{"compound": "baddeleyite-type HfO2", "system": "interstitial H next to the O vacancy, O site type: 3 × Hf at mean 2.08 Å, spin polarization 0 μB at q = +1 and 1 μB at q = 0", "method": "DD-r2SCAN + one-dimensional multiphonon theory with HSE06 coupling", "remark": "one charge is never the lowest (negative U); from an extrapolated curve; other routes probably dominate; near or past the s-wave limit, so it only shows fast capture; such values missed their lab check badly, and real capture can be far faster", "σn(T = 300 K) for direct multiphonon capture of an electron at a defect of charge +1 [cm²]": 4.3e-14}